Simulation summary

Sn3Ge4S3Te4 [Cm] | PBEsol | calculated gap between the highest occupied and lowest unoccupied levels: 0.099 eV
AuAgCuIn3 [#12] | r²SCAN | length of lattice vector a: 9.246 angstrom | b lattice parameter: 5.607 angstrom | lattice parameter c: 9.323 angstrom | mass density: 9.893 g/cc | mean nearest-neighbour distance: 2.760 angstrom | conventional-cell β: 97.99 degrees
AuAsTe [Pca21], sheet, 2 layers | HSE06+D3 | ionization energy: 5.0 eV
Be4Zn3CdS2Te6 [#42] | r²SCAN | atomic volume: 24 Å3/atom
InSn3 [#194], (0001) slab, 10.9 Å film | WC | work function: 4.0 eV
Au2CuSn4 [#12], (110) slab, 11.6 Å film | PBEsol | surface energy γ: 0.8 J m⁻²
Tl2PtCl6 [#225], (111) slab, 22.4 Å film | PBEsol | electron affinity (EA): 5.2 eV
Hf5S3Se5Te2 [P3m1] | r2SCAN+rVV10 | N(E) within ~0.4 eV of EF: 0.200 states/eV per atom
Pb7SSe4Te2 [#107], neutral vacant Pb site (site 3 of 7), 28-atom cell, from the pure elements | r2SCAN+rVV10 | E_form: 1.9 eV
PdNi3N [#8], neutral vacant N site (4-fold site), 30-atom cell | r²SCAN (remark: doubtful: the average over energy may be far from the value at the Fermi level itself, and can even change the other way) | N(E) within ~0.4 eV of EF: 1.221 states/eV per atom
SrNbO3 [#62], (100) slab, 8.5 Å film | HISS | calculated bandgap: 0.0 eV
δ-MoN [#186], Pd-on-Mo substitution (site 1 of 2), 1 in 16 | r²SCAN (remark: doubtful: a reported test of magnetic order or of stability may not show what is said of it) | substitution energy: 3.2 eV
MnFe2Co2 [Fmmm] | r²SCAN | length of lattice vector a: 2.917 angstrom | b lattice parameter: 4.066 angstrom | lattice parameter c: 20.22 angstrom | mass density: 7.880 g/cc | mean nearest-neighbour distance: 2.447 angstrom | shortest interatomic distance: 2.434 angstrom
Pd5Zn6 [C2/m], (010) surface, 12.8 Å film | r2SCAN+D3(BJ) | surface energy γ: 1.6 J m⁻²
CuMoO4-III [#2], Al-on-Cu substitution, 1 in 4 | HSE06 (remark: not the ground state) | net μ_spin per cell: 2 Bohr magnetons
WReSSe3 [#31] | rVV10 | N(E) within ~0.4 eV of EF: 0.475 states/eV per atom | modulus of rigidity (Hill average): 29.45 GPa | polycrystalline Young's modulus (Hill): 74.37 GPa | νH: 0.263
BaMg2Zn2Ge2 [#166], (11-20) slab, 6.7 Å film | PBEsol | calculated bandgap: 0.0 eV
GeC7 [Cm] | AM05 | hole effective mass (harmonic mean over directions): 0.536 m_0
monoclinic YNbO4, Se-on-Nb substitution, 1 in 4 | LDA | net μ_spin per cell: 1 Bohr magnetons | largest atomic spin magnetic moment: 0.170 Bohr magnetons
CrMoCN [#164], neutral N self-interstitial, 32-atom cell, from the pure elements | r²SCAN | E_form: 3.6 eV
NbFe2Te3 [#11], atomically thin sheet, 2 layers | r2SCAN+rVV10 | work function: 4.6 eV
Cu2MgZnP4O14 [C2] | HSE06 | formation energy: -2.1 eV per atom
Hf2SSe3 [#31], atomically thin sheet, 1 layer | rVV10 | ionization energy: 5.8 eV
Sc3Ag2Ga4 [C2/m] | r²SCAN | atomic volume: 18 Å3/atom